Q: What does DFT (LDA) give for Fe6PtNi (P4/mmm) (remark: doubtful: it includes the strain energy of another functional's geometry)?
A: The ΔHf is 0.05 eV atom⁻¹.